First-principles data

formula; system; theory; remark; magnitude of ΔE between the domains on either side of the wall [eV]
La in place of Hf at the 180° domain wall on (010) in polar orthorhombic (Pca21) Hf0.5Zr0.5O2; with the tetragonal pattern kept and the polar layers in register, cations ordered in planes that alternate along c, at -1% biaxial strain across the polar axis, charge -1, defect at (0, 0, 0) of the non-polar parent's cell, one defect per 53 Å² of wall; HSE06 on r2SCAN+rVV10 geometries; "not checked against measurements; uncorrected for its images' field, which can attract the wall"; 0.002
V_O point defect at the 180° DW on (100) in o-HfO2 (Pca2_1); with the tetragonal pattern kept and the polar layers in register, charge +1, defect at (0.25, 0.75, 0.25) of the non-polar parent's cell, 3-fold O site, one defect per 51 Å² of wall; r2SCAN+rVV10; "not checked against measurements; uncorrected for its images' field, which can attract the wall"; 0.004